Simulation summary

According to GGA-PBEsol, layered LiNbO2 ([0001] axis strained uniaxially by -1.2%) has an effective mass of electrons of 1.59 mₑ.
According to GLLB-SC, GaAlS3 in Cc has an effective mass of electrons of 0.40 mₑ.
At the GGA-PBE level, Rb3As5O9 in P31m shows an effective mass of electrons of 0.64 mₑ.
At the PBE+D3(BJ) level, ordered GaTe0.25Se0.75 in P3m1 ([1-100] axis strained uniaxially by +0.75%) shows an effective mass of electrons of 0.08 mₑ.
At the GGA-PBEsol level, Ga3PAs2 in P6_3mc ((10-10) biaxial strain, ε = +0.8%) shows an effective mass of electrons of 0.05 mₑ.
According to revPBE, GaInAl2N4 in P4/mmm (at 2 GPa) has an effective mass of electrons of 0.27 mₑ.
At the GLLB-SC level, HfGeO4 in Pmmm (under 5 GPa pressure) shows an effective mass of electrons of 0.35 mₑ.
According to GGA-PBE, Ti3N2O3 in Cm ((010) biaxial strain, ε = -0.5%) has an effective mass of electrons of 0.88 mₑ.
At the GGA-PBEsol level, MgCaO2 in R-3m ((11-20) biaxial strain, ε = -2%) (remark: doubtful) shows an effective mass of electrons of 0.67 mₑ.
According to GGA-PBE, ordered Ga0.5Al0.5N in Cm ((010) biaxial strain, ε = +1%) has an effective mass of electrons of 0.23 mₑ.
According to GGA-PBE, a nanosheet of ordered ReSe1.5S0.5 (in-plane strain: +1.5%, biaxial) (remark: doubtful) has an effective mass of electrons of 0.96 mₑ.
At the GFN1-xTB (tight binding) level, w-BN in P63mc (remark: doubtful) shows an effective mass of electrons of 1.34 mₑ.
At the GFN1-xTB (tight binding) level, W2Mo2S3Se5 in Cm ((100) biaxial strain, ε = +2%) shows an effective mass of electrons of 0.72 mₑ.
At the PBE+U level, SrCaTi2O6 in P4/mmm shows an effective mass of electrons of 0.62 mₑ.
At the LDA level, SnPt2S6 in P-31m shows an effective mass of electrons of 0.73 mₑ.
According to GGA-PBE, delta-H3AlO3 ((001) biaxial strain, ε = +2%) has an effective mass of electrons of 0.41 mₑ.
At the r²SCAN level, LaLuAl2O6 in P4/mmm shows an effective mass of electrons of 0.51 mₑ.
According to r2SCAN+rVV10, a sheet of Ge2S3Se (remark: doubtful) has an effective mass of electrons of 0.28 mₑ.
At the r²SCAN level, SnSi2Ge3 in I-4m2 shows an effective mass of electrons of 0.10 mₑ.
At the GGA-PBEsol level, ordered Cs0.5Na0.5F in R-3m ((0001) biaxial strain, ε = +1%) shows an effective mass of electrons of 0.44 mₑ.
According to mBJ, ordered ZnS0.8Se0.2 in I-4m2 ((001) biaxial strain, ε = -1.2%) has an effective mass of electrons of 0.25 mₑ.
According to GGA-PBE, calcite CaCO3 has an effective mass of electrons of 1.80 mₑ.
At the r²SCAN level, Sr3HfTi2O9 in P4/mmm shows an effective mass of electrons of 0.68 mₑ.
At the GGA-PBEsol level, Sc2AlGaN4 in P3m1 shows an effective mass of electrons of 0.29 mₑ.
At the GGA-PBEsol level, Ti2SnGeO8 in Cmm2 (same cell size and shape as Si2SnGeO8) shows an effective mass of electrons of 1.13 mₑ.
According to BLYP, Pb2ZrHfO6 in P4mm has an effective mass of electrons of 0.35 mₑ.
According to GFN1-xTB (tight binding), ordered WS0.25Se1.75 in Pm (remark: doubtful) has an effective mass of electrons of 0.58 mₑ.
According to revPBE, LuYTa2O8 in P2 has an effective mass of electrons of 2.18 mₑ.
According to LDA, YScGa2O6 in P2_1/c ((001) biaxial strain, ε = -3%) has an effective mass of electrons of 0.40 mₑ.
At the mBJ level, GeMoN2F4 in Amm2 (remark: doubtful) shows an effective mass of electrons of 3.97 mₑ.
According to GGA-PBE, B1 CsI (+3% biaxial (001) strain at constant perpendicular cell length) has an effective mass of electrons of 0.36 mₑ. Experiment gives unstrained CsI (CsCl type, Pm-3m) an electron mass of 0.42 m_e (band mass, not polaron mass).
According to SCAN, SnZnO2 in P4mm has an effective mass of electrons of 0.53 mₑ.